DFT results

GGA-PBEsol run on F6NiPd (No. 148) (remark: without LO-TO splitting) finished: top zone-centre optical mode = 553 cm-1
GGA-PBEsol run on C2In2TaTi3 (No. 156) finished: atomic volume = 15 A^3/atom
PET-OMat-S (machine-learned potential) run on AgAlGa2Y (No. 119) finished: C44 = 45.88 GPa, Poisson's ratio (Hill) = 0.273, polycrystalline P-wave velocity = 4.680 km s⁻¹, polycrystalline transverse sound velocity = 2.617 km s⁻¹, ΘD (elastic) = 323.3 K
MS0 run on BeCdGeO2S2 (No. 5) finished: computed energy band gap = 1.8 eV
GGA-PBEsol run on GaPtV6 (No. 200) finished: ΔEf = -0.4 eV atom⁻¹
rVV10 run on At3Sc (No. 63) finished: computed energy band gap = 1.1 eV
HLE16 run on AlCd2LiSe4 (No. 82), pressure: 2 GPa finished: computed energy band gap = 2.9 eV
HSE run on Hf4ZnGaN2 (P-6m2) finished: ΔEf = -1.1 eV atom⁻¹